Relaxed structures from a DFT study of these cases:
- a 2-atom Zn cluster on θ-TaN(0001), with a full layer of NH in the places of the next N
- a single Zn adatom on θ-TaN(0001), with a full layer of NH in the places of the next N
- a 3-atom Zn cluster on θ-TaN(0001), with a full layer of NH in the places of the next N
- a 4-atom Zn cluster on θ-TaN(0001), with a full layer of NH in the places of the next N
- a 5-atom Zn cluster on θ-TaN(0001), with a full layer of NH in the places of the next N
- a 6-atom Zn cluster on θ-TaN(0001), with a full layer of NH in the places of the next N

They can include metastable forms and reference structures, such as a clean host or a free molecule. Learned potentials proposed many of the starting structures, and made any amorphous part.

A slab (H12N48Ta48Zn6), relaxed in RPBE with the first 36 atoms held:
114
Lattice="10.1499 0 0 -5.0749 8.79 0 0 0 29.4" pbc="T T F"
Ta 0 0 2
Ta 5.075 0 2
Ta 2.537 1.465 2
Ta 7.612 1.465 2
Ta 0 2.93 2
Ta 5.075 2.93 2
Ta -2.538 4.395 2
Ta 2.537 4.395 2
Ta 0 5.86 2
Ta 5.075 5.86 2
Ta -2.538 7.325 2
Ta 2.537 7.325 2
N 3.383 0 3.44
N 8.458 0 3.44
N 0.846 1.465 3.44
N 5.921 1.465 3.44
N -1.692 2.93 3.44
N 3.383 2.93 3.44
N 0.846 4.395 3.44
N 5.921 4.395 3.44
N -1.692 5.86 3.44
N 3.383 5.86 3.44
N -4.229 7.325 3.44
N 0.846 7.325 3.44
Ta 0 0 4.88
Ta 5.075 0 4.88
Ta 2.537 1.465 4.88
Ta 7.612 1.465 4.88
Ta 0 2.93 4.88
Ta 5.075 2.93 4.88
Ta -2.538 4.395 4.88
Ta 2.537 4.395 4.88
Ta 0 5.86 4.88
Ta 5.075 5.86 4.88
Ta -2.538 7.325 4.88
Ta 2.537 7.325 4.88
N 3.382 -0.001 6.339
N 8.46 0 6.336
N 0.846 1.464 6.337
N 5.92 1.464 6.335
N -1.692 2.929 6.334
N 3.382 2.929 6.337
N 0.845 4.397 6.337
N 5.92 4.395 6.333
N -1.692 5.863 6.339
N 3.383 5.86 6.334
N -4.227 7.326 6.339
N 0.845 7.324 6.337
Ta 0.004 0 7.818
Ta 2.535 1.464 7.818
Ta 7.613 1.463 7.809
Ta -0.002 2.931 7.811
Ta 5.073 2.927 7.81
Ta -2.538 4.397 7.809
Ta 2.535 4.395 7.811
Ta -0.002 5.863 7.82
Ta 5.078 5.861 7.81
Ta -2.536 7.328 7.825
Ta 2.539 7.324 7.81
Ta -0.002 8.788 7.815
N 0.839 1.468 9.246
N 5.92 1.456 9.239
N 3.375 2.925 9.243
N 8.454 2.93 9.236
N 5.919 4.392 9.234
N 3.388 5.859 9.238
N 0.849 7.321 9.247
N 3.396 8.783 9.245
N 3.383 0.002 9.257
N 0.832 4.408 9.251
N -1.692 5.87 9.259
N -4.218 7.326 9.254
Ta 2.531 1.483 10.742
Ta 7.611 1.457 10.721
Ta -0.009 2.935 10.708
Ta 5.072 2.926 10.718
Ta 2.534 4.396 10.723
Ta 7.614 4.389 10.701
Ta 5.079 5.858 10.705
Ta 2.547 7.315 10.709
Ta 0.002 8.788 10.721
Ta 0.01 5.85 10.767
Ta -2.528 7.323 10.776
Ta 5.062 8.788 10.751
N 5.92 1.472 11.981
N 3.393 2.944 11.987
N 8.453 2.927 11.975
N 0.857 4.37 12.007
N 5.923 4.395 11.973
N 3.391 5.857 11.978
N 3.366 8.788 11.996
N 3.379 0.056 12.082
N 0.849 1.464 12.087
N -1.712 5.847 12.066
N 5.913 7.317 12.083
N 0.832 7.374 12.104
H 1.548 7.605 12.804
H 3.894 0.253 12.943
H 0.545 2.029 12.885
H -2.126 5.467 12.919
H 5.626 6.798 12.916
H 8.49 0.03 13.014
H 5.956 1.487 12.999
H 8.419 2.931 12.993
H 3.396 2.956 13.005
H 0.902 4.332 13.025
H 5.886 4.33 12.989
H 3.38 5.827 12.996
Zn 1.589 0.008 13.414
Zn -0.399 6.731 13.621
Zn -1.954 7.634 15.256
Zn 0.207 0.686 15.657
Zn 2.501 0.96 16.848
Zn -3.991 7.409 16.954
